At the PET-OMAD-S+D3(BJ) (machine-learned potential) level, orthorhombic AlGa2NP2 (Imm2) (remark: without LO-TO splitting) shows a highest Γ-point phonon frequency of 551 cm^-1.

At the r2SCAN meta-GGA level, CaRhO6Cl (P312) (remark: doubtful: two programs disagree under PBEsol) shows a CBM effective mass of 2.65 m0.